Computed values

With r2SCAN+rVV10, we obtain for one CO₂ molecule on free-standing monolayer h-BN with a 13-atom hole of the three rings about one B, singly H-terminated at all 9 rim atoms (physisorbed) an out-of-plane distance of the mass center from the middle plane of the sheet of 1.79 Å, a COM-to-defect-center distance projected onto the sheet plane of 1.80 Å, a tilt angle θ between the molecular axis and the 2D sheet's normal of 44 °, a Bader charge q of the molecule of -0.02 e, a shortest O(molecule)–H(sheet) distance of 2.63 Å and a shortest C(molecule)–N(sheet) distance of 3.17 Å.

With r2SCAN+rVV10, we obtain for one H2O molecule on free-standing graphene with a four-atom hole (one C and its three neighbours) (physisorbed) an out-of-plane distance of the mass center from the middle plane of the sheet of 2.62 Å, a COM-to-defect-center distance projected onto the sheet plane of 0.11 Å, an angle between the line from the molecule's O to the mean of its H and the normal that points away from the sheet of 139 degrees, a Bader charge q of the molecule of -0.02 e, a shortest H(molecule)–C(sheet) distance of 2.65 Å and a longest O–H bond, molecule of 0.966 Å.